Calculated properties

| compound | space group | case | method | remark | result |
|---|---|---|---|---|---|
| bixbyite In2O3 | Ia-3 | Al on In's site next to Mo on In's site, charge +1, spin 1, on the In site with 6 O at a mean 2.18 Å and the In site with 6 O at a mean 2.19 Å, about C1 symmetry, nucleus: In with 6 O at 2.12 to 2.26 Å, 3.3 Å from the atom with the most spin | r2SCAN on HSE06 geometries | the isotropic part lacks core polarization | isotropic ¹¹⁵In hyperfine coupling a 147 MHz; axial ¹¹⁵In hyperfine coupling b (A∥ = a + 2b) 1.68 MHz |
| polar orthorhombic (Pca21) Hf0.25Zr0.75O2 with Ge on 3.12% of the cation sites | - | zero stress, one Zr24Hf7GeO64 SQS supercell, coherent switching, oxygen moving across the cation planes, Pbcm pathway | r2SCAN | the same calculation in r2SCAN+rVV10 missed its lab check; real films switch at far lower fields | intrinsic coercive field from the path's steepest slope (forward) 15.9 MV/cm; intrinsic coercive field from the path's steepest slope (backward) 16.0 MV/cm |
| clean Si(001)-(2×1) surface | - | neutral S atom on Si's site, slab model with a 2.36 nm² lateral cell | HSE06-D3(BJ)//r2SCAN+rVV10 | r2SCAN+rVV10 missed its lab check; its electronic state is in doubt; the dopant has lost some of that site's bonds; the reference's carrier lies at the surface, so it depends on that one's depth | segregation energy from the ninth atomic layer to the sixth atomic layer (negative if favourable) -0.24 eV |
| amorphous silicon oxycarbide with 9% C and no H (modelled as Si42C10O64) | - | reaction Si-C + HCl → Si-Cl + H-C of one molecule with one Si-C bond, mean over 3 typical bonds | r2SCAN on r2SCAN+rVV10 geometries | barely checked against measurements; the glass is a bond-switching model; probably about 0.2 eV too low, to judge by coupled cluster on molecules | transition-state energy (relative to the free gas and the empty glass) 3.55 eV; activation barrier (from the molecule's lowest state beside the bond) 2.59 eV |
| initially bare InP(110), after adsorbing 4.1 I per nm² | - | reaction 1/2 I2(g) → I(surface), 1.47 nm² cell | HSE06//r2SCAN+rVV10 | r2SCAN+rVV10 missed its lab check on metals; a rebuilt layer, which a real surface needn't reach | mean reaction energy (from zero up to this coverage) -1.19 eV; mean reaction energy (from 2.7 per nm² up to this coverage) -1.21 eV |
| quartz (silicon(IV) oxide) | P3_221, no. 154 | complex formed by a S-for-O substitution and a Sn-for-Si substitution, μ_tot(q = 0) = 0 μB, μ_tot(q = -1) = 1 μB | r2SCAN | - | mass-weighted displacement ΔQ between the charge states (0/-1) 6.41 amu^½ Å; largest displacement of an atom between the charge states (0/-1) 0.77 Å |
| Pt(CH3)2(CO)2(g) + 2 NH3(g) → Pt(s) + 2 HCN(g) + 2 CO(g) + 5 H2(g) | - | - | rev-vdW-DF2 | this method missed its lab check, putting depositions too far uphill | electronic reaction energy 5.64 eV; reaction free energy with each gas at 1 bar (200 °C) 0.95 eV; reaction free energy with each gas at 1 bar (300 °C) 0.21 eV; reaction free energy with each gas at 1 bar (400 °C) -0.54 eV |
| gaseous NbF3Cl2 | - | name: dichlorotrifluoroniobium | CCSD(T)//ωB97X-D3(BJ) | not checked against measurements | vertical ionization energy 12.63 eV; adiabatic ionization energy 10.99 eV; vertical electron affinity 1.91 eV; adiabatic electron affinity 2.78 eV; anion vertical detachment energy 3.30 eV |
| V_Ga near the SiO2/(1-100)-oriented GaN interface | - | 4.3 Å from interface 2 on the GaN side, site with 4 N neighbors | TASK | one site in one model; the defect moves or rebonds away from this site; the same calculation in HSE06 missed its lab check | effective correlation energy U (charge 0) 0.64 eV |
| hydrogenated amorphous silicon carbide (SiC:H) with 42% H (modelled as Si40C44H60) | - | reaction Si-Si + CH3OH → Si-OCH3 + H-Si of one molecule with one Si-Si bond, at one 2.39 Å bond picked for a low transition state, with the attacked Si bonded to 2 C and 2 Si, and the leaving Si to 1 H, 2 C and 1 Si at angles of 98°, 116° and 116° to the bond, in the product | r2SCAN+rVV10 | the glass is a bond-switching model | distance from the attacked Si to the leaving Si 3.73 Å; distance from the attacked Si to the molecule's O 1.67 Å; distance from the molecule's O to the transferred H 2.49 Å; distance from the leaving Si to the transferred H 1.48 Å |
| zinc-blende GeSi | - | Hg-for-Si substitution, an ordered alloy, charge 0, spin 1, about C3v symmetry, nucleus: Ge with 3 Si at 2.37 Å and 1 Hg at 2.49 Å, 4.23 Å from the atom with the most spin | PBEsol on HSE06 geometries | the ground state is unsure | net spin on the atom (in its Voronoi cell) 0.017 electrons |
| (0001)-oriented α-Al2O3 with a hydroxylated surface (15.3 bridging OH sites/nm²) | - | band of the O-H stretch of OH bonded to two Al (the higher in wavenumber of 2 such; 3 modes per cell) at the reacting site before the step O-H* + SiPh(OMe)3 → O-SiPh(OMe)2* + MeOH, computational cell 1.4 nm² in area | r2SCAN+rVV10 | such values missed their lab check in r2SCAN+rVV10 | harmonic wavenumber (intensity-weighted mean) 3865 cm-1; anharmonic wavenumber (Morse estimate) 3678 cm-1; harmonic wavenumber with D in place of H 2813 cm-1 |
| gallium monoarsenide | - | complex formed by an O-for-As substitution and a Si-for-As substitution, charge -1, spin 1/2, about C1 symmetry, nucleus: O with 3 Ga at 1.98 to 2.04 Å, part of the defect, 3.05 Å from the atom with the most spin | HSE06 | this charge is never the stable one | net p spin on the atom (in its PAW sphere) 0.028 electrons |
| Nd-doped polar orthorhombic HfO2 (Pca2₁) with Nd on 6.25% of cation sites and charge-compensating vacancies on 1.56% of O sites | - | (001) film, 0% biaxial strain, one Hf30Nd2O63 SQS | PBEsol | not checked against measurements; 4f levels left out | computed band gap (counting any defect levels) 3.41 eV |
| aqueous-phase scission of the tantalum–oxygen bond in TaO(OH)2-OTaO(OH)2 (a molecular model for Ta2O5) by the F⁻ ion | - | 2 additional explicit waters, etchant concentration 1 mol/L, via initial coordination of the entering group to the metal | PBE0-D3(BJ)/SMD//B3LYP-D4 | this method missed its lab check; rough, as its top isn't a saddle; the metal has fewer neighbors than in many solids, so may react far more easily than its film; the metal may hold too few waters; ωB97M-V's barriers on metals are below measured ones; forms with a further bridge, which can be much lower, were left out | Gibbs energy barrier at 25 °C (largest rise from the reactants or any minimum reached first) 36.3 kJ/mol; log10 of the Eyring rate per bond in s⁻¹ (25 °C, 1 mol/L of etchant) 6.4 |
| amorphous InGaZnO4 with 6.9 OH per nm² | - | band of the O-H stretch of hydrogen-bonded OH bonded to Si (one mode per cell) at the reacting site after the step O-SiH3* + H2O → O-SiH2(OH)* + H2 (earlier: SiH3(NiPr2) binds at O-H and loses NiPr2 as HNiPr2), 1.2 nm² cell | r2SCAN+rVV10 | such values missed their lab check in r2SCAN+rVV10; one small patch, and a learned potential made the glass; the product may have lower forms; rough for a hydrogen-bonded group | anharmonic wavenumber (Morse estimate) 2747 cm-1 |
| thermal Ir ALD on Ir(211) (Ir(acac)3 + O3) | - | doses: 10 Pa for 2 s then 100 Pa for 10 s, with 5 s purges, acac: acetylacetonate | a mean-field microkinetic model on r2SCAN+rVV10//rev-vdW-DF2 (worse than guessing on published processes) | this model missed its lab check; every site acts as a step edge in the model; the model has no sink for the precursor's carbon, so any that stays limits growth; crowding rests on a rough rule; saturation is unsure, as dense layers rebuild the surface | lowest temperature of the ALD window (scanned from 50 to 400 °C) 175 °C |
| a 6-atom Zn cluster on bare rutile TiO2(110) | - | lowest flat-lying form | r2SCAN+rVV10 | depends on the slab's thickness; the flat form isn't level | shortest Zn-Zn distance within the cluster 2.32 Å; shortest distance to a surface O atom 1.88 Å; net Bader charge on the cluster 2.33 e; net Hirshfeld spin moment on the cluster 0.5 μB; adhesion energy against the free cluster frozen in this shape (positive if bound) 5.78 eV |
| the reactant complex of the gas-phase abstraction Rh(Me-amd)(CO)2 + Br → Rh(CH3NC(CH3)NCH2)(CO)2 + HBr | - | doublet; Me-amd: N,N'-dimethylacetamidinate | r2SCAN-D4//ωB97X-D3(BJ) | not checked against measurements | enthalpy at 298 K relative to the separated reactants -151.4 kJ/mol |
| amorphous In-Ga oxide (In:Ga = 1:1) | - | In atom (bonded to 6 O; 3.82 Å from the defect) at an O vacancy (charge +2; the missing O was bonded to 3 In and 1 Ga; nearest metals In at 2.3 Å, Ga at 2.4 Å, In at 2.6 Å, In at 2.8 Å and In at 3.8 Å) | r2SCAN | not checked against measurements; a learned potential made the glass; without the cell's charged background, about 0.2 eV higher per unit of positive charge; with the core hole its sign may differ | initial-state In 1s binding-energy shift (relative to its element's mean in the defect-free film) 0.04 eV; initial-state In 1s binding-energy shift (relative to the same atom without the defect) 0.06 eV |
| aqueous conversion of [B(H2PO4)2(OH)(H2O)] (tetrahedral, singlet, ligand bound by 2 phosphoryl O, protonated at phosphoryl O ×4) to [B(H2PO4)2(OH)] (trigonal planar, singlet, ligand bound by 2 phosphoryl O, protonated at phosphoryl O ×4) | - | balanced by liquid water; ligand, in any protonation state: phosphate | r2SCAN-D4/SMD//B3LYP-D4 with no outer waters | not checked against measurements | standard Gibbs energy change at 25 °C 9.2 kJ/mol |
| Mn lattice diffusion in bcc Mo | - | - | PBEsol | the same calculation in r2SCAN missed its lab check | migration barrier of the pair of substitutional Mn and a vacancy on Mo sites 1.07 eV |
| diplatinum silicide | I4/mmm, no. 139 | substrate-free layer, 0.41 nm thick, parallel to the (112) plane, thickness of 2 atomic planes | r2SCAN | - | relaxed interlayer spacing (layers 1 and 2 from the top) 1.953 Å |
| amorphous 2:1:2 indium-gallium-zinc oxide | - | O atom (bonded to 1 In, 1 Ga and 2 Zn; 2.15 Å from the defect) at an O vacancy (charge +2; the missing O was bonded to 1 In, 1 Ga and 1 Zn; nearest metals Ga at 1.9 Å, Zn at 2.0 Å, In at 2.6 Å, Ga at 3.3 Å and Ga at 3.3 Å) | r2SCAN | such values missed their lab check; a learned potential made the glass; includes a lasting rearrangement of the glass | quadrupole coupling C_Q of ¹⁷O 3.05 MHz; field-gradient asymmetry η 0.75 |